DFT results

With r²SCAN+SOC, we obtain for CsCl-type GdAl a magnetic moment of 3.57 μB/atom. Calculations on Pd2NiAu (#123) with GAM yield a magnetic moment of 0.33 μB/atom. Calculations on LaCoBC (#129) with r²SCAN yield a magnetic moment of 0.20 μB/atom. Calculations on the (100) cobalt monosilicide surface (#62) (slab thickness = 7.9 Å) with LDA yield a magnetic moment of 0.16 μB/atom. Calculations on a (100)-oriented film of Co3Pt2Ni4 (about 11 Å thick, orientation given in the ordered crystal's axes, with ruthenium in place of the outermost nickel) with PBEsol yield a magnetic moment of 1.06 μB/atom. With HISS, we obtain for a (001)-oriented film of Co2PtNi2 (~8 Å thick ({110} of the parent tetragonal lattice), outermost Co replaced by Pd) a magnetic moment of 1.00 μB/atom. Calculations on the (11-20) Tl2MnSnCl6 surface (#148) (slab thickness = 3.7 Å) with PBEsol+SOC (remark: not the ground state) yield a magnetic moment of 0.50 μB/atom. With HSEsol, we obtain for monoclinic wolframite-type cupric tungstate (remark: not the ground state) a magnetic moment of 0.17 μB/atom. Calculations on Fe2PtNi9 (Cmmm) with r²SCAN yield a magnetic moment of 1.07 μB/atom. Calculations on ScTi4In5 (#123) with HSE06 (remark: doubtful) yield a magnetic moment of 0.22 μB/atom. With PBEsol+SOC, we obtain for the (110) TiNb2V surface (#216) (slab thickness = 4.5 Å) a magnetic moment of 0.47 μB/atom. Calculations on a (110) film of Cs2CrF6 (about 13 Å thick, with H for the outermost F) with HSE12 yield a magnetic moment of 0.22 μB/atom. Calculations on CrRh2 (#141) with r²SCAN (remark: doubtful) yield a magnetic moment of 0.61 μB/atom. Calculations on CrPt3 (P63/mmc) with r²SCAN yield a magnetic moment of 0.79 μB/atom. In the lab, CrPt3 (Cu3Au type, Pm-3m) shows a saturation moment per atom of 0.545 μB (0 K, ordered state). With HSE06, we obtain for Er2RuAu3Sn2 (P-4m2) a magnetic moment of 0.91 μB/atom. Calculations on KRuPb2O6 (P21/c) with HSEsol yield a magnetic moment of 0.14 μB/atom.